We ran the study of a defect (r²SCAN+rVV10, against HSE06's band edges) on interstitial H in Er2MgSe4 [Fd-3m] and found that its E_f(H_i⁺, E_F = E_VBM) is 0.48 eV and its formation energy of the defect with the Fermi level at mid-gap, under growth conditions that favour it is 1.57 eV.